{"formula": "elementary step Ru(1,3-cyclohexadiene)* + O* → Ru(cyclo[CH₂CHCHCHCHCH])* + OH* over Ru(10-15)", "case": "chd: 1,3-cyclohexadiene", "xc": "harmonic transition-state theory on r2SCAN+rVV10//rev-vdW-DF2", "remark": "the same calculation in rev-vdW-DF2 missed its lab check on barriers; an adsorbate's ring lies on the surface, and has nearly left its metal; the barrier may be far too high, as the path may not begin at the reactant's lowest pose", "log10 of the reverse reaction rate per site in s⁻¹ at unit coverages and 300 °C": 0.8}